MnRh (Pm-3m), (110) surface, 10.6 Å film / DFT (PBEsol) / density of states within about 0.2 eV of the Fermi level: 1.085 states/eV per atom / spin polarisation near the Fermi level: 44.74 % / largest spin moment on one atom: 3.635 μB
ordered Ge0.5Si0.5O2 (001) (P-42_1m, no. 113), t_film = 11.1 Å / HSE06@PBE / calculated smallest direct gap: 2.784 eV
ordered AlP0.25As0.25Sb0.5 (Cm, no. 8) / MACE-MPA-0 (machine-learned potential) / bulk modulus: 64 GPa
ordered Zr5Al0.5Ga0.5Sn3 (P-31m, no. 162) / r2SCAN+rVV10 / density of states within about 0.4 eV of the Fermi level: 0.569 states/eV per atom